First-principles data

| crystal | symmetry | functional | computed smallest direct gap [eV] |
|---|---|---|---|
| Mg2CdZnSe4 | P-42m | DSH | 3.292 |